DFT results

Q: What does PET-OMAD-S (machine-learned potential) give for Cd₃Zn₂MgS₂Se₄ (space group Cm)?
A: The Voigt–Reuss–Hill shear modulus is 18.70 GPa, the polycrystalline Young's modulus (Hill) is 50.51 GPa, the maximum zone-centre phonon frequency ω_max of the modelled cell is 329.7 cm-1, the mixing energy relative to MgZn₅S₂Se₄ and MgCd₅S₂Se₄ in the Cm structure is 0.795 meV per atom, the ν_VRH is 0.350 and the longitudinal wave velocity of the polycrystalline aggregate is 4.068 km s⁻¹.

Task: estimate the r2SCAN result for the (100) surface of NbRhPtCu (space group I-4m2) (5.9 Å film).
Answer: density of states N(E) averaged over approximately EF ± 0.2 eV 1.061 states/eV per atom